When Ni7Sb3 (C2/m) is calculated with r2SCAN meta-GGA, the states at the Fermi level per eV per atom of its element (Ni 3d) is 0.69, the states at the Fermi level per eV per atom of its element (Sb 5s) is 0.052 and the states at the Fermi level per eV per atom of its element (Sb 5p) is 0.36.
We ran r2SCAN meta-GGA on V5Cr5Ge6 (Cm) and found that its plasma frequency is 1.45 eV, its rms Fermi velocity is 1.49 ×10⁵ m/s, its resistivity times mean free path is 37.2 ×10⁻¹⁶ Ω m², its lowest plasma frequency is 1.26 eV, its highest plasma frequency is 1.65 eV and its resistivity times mean free path along best axis is 30.8 ×10⁻¹⁶ Ω m².
We ran r2SCAN meta-GGA on Sc4Ni2PtZn (R-3m) and found that its shear modulus is 43.8 GPa, its Young's modulus is 116 GPa, its Poisson ratio is 0.33, its density is 6.88 g/cm³, its hydrostatic bulk modulus is 112 GPa and its universal anisotropy index is 0.31.
We ran r2SCAN meta-GGA on NaLiCO3 (P-6) and found that its distance to the next valence band is 0.04 eV.
We ran r2SCAN meta-GGA on AgCa2Cu2Pd5 (P4/mbm) and found that its reflectance (450 nm) is 51 %, its reflectance (550 nm) is 55 %, its reflectance (633 nm) is 58 % and its reflectance (650 nm) is 57 %.
We ran r2SCAN meta-GGA on CdLi2S4Sn (Pmn2_1) and found that its electron density of states mass is 0.30 m_e, its effective density of conduction states at 300 K is 4.1e+18 per cm³, its distance to the next conduction band is 0.51 eV, its hole mass is 1.7 m_e, its hole density of states mass is 2.2 m_e and its effective density of valence states at 300 K is 7.9e+19 per cm³.
We ran r2SCAN meta-GGA on Nb2VRu5B2 (P4/mbm) and found that its reflectance (450 nm) is 62 %, its reflectance (550 nm) is 61 %, its reflectance (633 nm) is 58 % and its reflectance (650 nm) is 57 %.
We ran r2SCAN meta-GGA on NbTa6W5 (Immm) and found that its resistivity times mean free path along worst axis is 8.01 ×10⁻¹⁶ Ω m².
We ran r2SCAN meta-GGA on Pt2Se3Sn (P-3m1) and found that its interband ε2 (0.5 eV) is 61, its interband ε2 (0.75 eV) is 45, its interband ε2 (1 eV) is 34, its interband ε2 (1.25 eV) is 18, its interband ε2 (1.5 eV) is 14 and its interband ε2 (2 eV) is 17.
We ran r²SCAN shifted to the HSE06 gap on Rh2Sb2TaY (Pmn2_1) and found that its refractive index at long wavelengths is 3.90, its electronic permittivity is 15.2, its refractive index at 589 nm is 5.18, its birefringence at long wavelengths is 0.034, its birefringence at 589 nm is 0.256 and its onset of direct absorption at 1 per μm is 1.77 eV.
We ran r2SCAN meta-GGA on GaInMg5 (C2/c) and found that its quadrupole coupling size (Ga) is 34.4 MHz and its highest NQR line (Ga) is 17.4 MHz.
We ran r2SCAN meta-GGA on GaMgRu (I4mm) and found that its volume is 15.3 Å³ per atom.
We ran r²SCAN+rVV10 on CsRb2Ca2Br7 (I4/mmm) and found that its mean Bader charge (Cs) is 0.87 e, its mean Bader charge (Rb) is 0.88 e, its mean Bader charge (Ca) is 1.54 e and its mean Bader charge (Br) is -0.82 e.
When Tm2Cu2O5 (Pna21) is calculated with r2SCAN meta-GGA, the hole mass (along c) is 9.5 m_e, the hole mass (along a) is 11 m_e and the hole mass (along b) is 18 m_e.
We ran r²SCAN+rVV10 shifted to the HSE06 gap on BaOSnTe (Pnma) and found that its refractive index at 589 nm (along a) is 3.99, its refractive index at 589 nm (along b) is 5.15 and its refractive index at 589 nm (along c) is 2.79.
We ran r²SCAN+rVV10 on C8H10Cu2I3NO2 (P-1) and found that its volume is 13.4 Å³ per atom.
We ran r2SCAN meta-GGA on ScSn2YZn2 (P6_3/mmc) and found that its resistivity times mean free path along worst axis is 75.7 ×10⁻¹⁶ Ω m².
We ran r2SCAN meta-GGA on NiPt (C2/m) and found that its states at Fermi level with spin-orbit coupling is 1.01 per eV per atom and its cohesive energy with spin-orbit coupling is 4.95 eV/atom.
When AcPO (Cmcm) is calculated with HSE06 hybrid DFT, the theoretical band gap with spin-orbit coupling is 0.00 eV.
When Na2CaGe (Pmmn) is calculated with HSE06 hybrid DFT, the theoretical band gap is 0.14 eV.
When Cu2GeHgSTe3 (Cm) is calculated with r²SCAN+rVV10, the colour CIELAB (L*) is 64, the colour CIELAB (a*) is 1, the colour CIELAB (b*) is -2 and the colour CIELAB (C*) is 2.
We ran r²SCAN+rVV10 on La5YBi6 (C2/m) and found that its elastic constant (C11) is 93.3 GPa, its elastic constant (C12) is 27.9 GPa, its elastic constant (C13) is 40.5 GPa, its elastic constant (C22) is 93.7 GPa, its elastic constant (C23) is 40.7 GPa and its elastic constant (C33) is 80.6 GPa.
When Sc4Co2Sn5 (P2/m) is calculated with r2SCAN meta-GGA, the log moment slope with log volume is 2.41 and the hydrostatic bulk modulus is 76.8 GPa.
We ran r2SCAN meta-GGA on AgCuGeSe3 (Cc) and found that its elastic constant (C46) is -6.5 GPa.
We ran r²SCAN+rVV10 on Hg2I2Sn (Cmmm) and found that its mean Bader basin volume (Hg) is 33.9 Å³, its mean Bader basin volume (Sn) is 23.8 Å³ and its mean Bader basin volume (I) is 44.2 Å³.
When AgAl7Sr2 (P4mm) is calculated with r2SCAN meta-GGA, the formation energy is -0.29 eV per atom.
When LaPdSn3 (Pmn2_1) is calculated with r2SCAN meta-GGA, the plasma frequency is 3.02 eV, the rms Fermi velocity is 6.02 ×10⁵ m/s, the resistivity times mean free path is 34.9 ×10⁻¹⁶ Ω m², the lowest plasma frequency is 2.05 eV, the highest plasma frequency is 3.75 eV and the resistivity times mean free path along best axis is 25.8 ×10⁻¹⁶ Ω m².
When AgAu4Ga3Sr2 (P-4m2) is calculated with r2SCAN meta-GGA, the states at the Fermi level per eV per atom of its element (Sr 4d) is 0.42, the states at the Fermi level per eV per atom of its element (Ag 4d) is 0.046, the states at the Fermi level per eV per atom of its element (Au 5d) is 0.095, the states at the Fermi level per eV per atom of its element (Ga 4s) is 0.064 and the states at the Fermi level per eV per atom of its element (Ga 4p) is 0.64.
When HfFe2P2 (I4/mmm) is calculated with r2SCAN meta-GGA, the volume is 12.4 Å³ per atom.
We ran HSE06 hybrid DFT on MoO6Sr2Tm (C2/m) (remark: 4f levels left out) and found that its theoretical least direct gap is 1.49 eV.
We ran r2SCAN meta-GGA on La2NiAuN (P4/mmm) and found that its states at Fermi level with spin-orbit coupling is 0.75 per eV per atom.
When H2NO3RbS (Pbca) is calculated with r2SCAN meta-GGA, the electron effective mass is 0.51 electron masses.